Simulation summary

In4N2PAs (I-42m)
functional: HISS
remark: without LO-TO splitting
top optical phonon: 503 cm-1